DFT results

## ZnSiN2 (space group R3m), +1.5% biaxial strain in the (10-10) plane
r2SCAN+rVV10 results
cell volume per atom: 11 Å3/atom

## Pb4SiGe5 (space group Imm2)
PET-OMAD-S (machine-learned potential) results
cell volume per atom: 29 Å3/atom

## AuBiS2 (space group P3m1)
PET-OMat-S (machine-learned potential) results
cell volume per atom: 29 Å3/atom

## Sr2ZrSnO6 (space group I4/m)
MACE-MPA-0 (machine-learned potential) results
cell volume per atom: 14 Å3/atom